{"compound": "tetragonal YIrRh2C", "space_group": "No. 123", "method": "PBEsol", "bulk modulus [GPa]": 231}
{"compound": "rhombohedral InGaN2", "space_group": "No. 160", "method": "r²SCAN", "lowest optical phonon at the zone centre (negative if imaginary) [cm⁻¹]": 64.12}